ZrGeSi4N8 (Pm, No. 6) | DFT-PBEsol (remark: doubtful: the cell and its end members may not have kept one structure) | energy of mixing from GeSi2N4 and ZrSi2N4 in the P21/m structure: 38.07 meV/atom